DFT results

Calculations on a nearest-neighbor Sc(Ga)–Li(Ga) pair in GaN (charge -2, Cs symmetry) with PBEsol at r2SCAN's lattice yield a ⟨d(Li–N)⟩ over 4 N neighbors of the defect Li of 2.025 Å.